DFT results

a-InGaZnO4 (cooling rate 270 K/ps), O atom (neighbours Ga at 1.86 Å (which has 4 O), Zn at 2.05 Å (4 O), In at 2.18 Å (6 O), In at 2.36 Å (6 O); 2.58 Å from the defect) at an O vacancy (charge 0; the missing O was bonded to 1 In, 2 Ga and 1 Zn; nearest metals In at 1.2 Å, Ga at 1.7 Å, Ga at 2.3 Å, Zn at 2.6 Å and In at 3.6 Å) | DFT-r2SCAN (remark: such values missed their lab check; a learned potential made the glass) | C_Q(¹⁷O): 1.90 MHz | asymmetry parameter of the nuclear quadrupole interaction: 0.53